Crystal	Symmetry	Functional	Remark	ΔEf [eV atom⁻¹]
CoPtPdSi3 (cobalt platinum palladium silicide)	P4mm	LAK	doubtful: it includes the strain energy of another functional's geometry	0.00
W-Pd-Cu compound WPd2Cu	Fmmm	DFT-PBEsol	doubtful: it relaxed to a cell whose proportions differ from the given one's by over 8%	0.06
Fr3KBrCl3	Amm2	r²SCAN+rVV10	-	-2.17
YAg2Si2 (yttrium silver silicide)	I4/mmm	DFT-PBEsol	-	-0.49
Ru-Rh-Al compound Ru2RhAl	P4/mmm	RPA@r²SCAN	-	-0.12
InSbS4	P-1	DFT-r2SCAN	doubtful: it includes the strain energy of another functional's geometry	-0.33
CsK5Sb2	P3m1	rSCAN	doubtful: it includes the strain energy of another functional's geometry	-0.51
Na3Ba3As2Bi	P-62m	BEEF-vdW	-	-0.85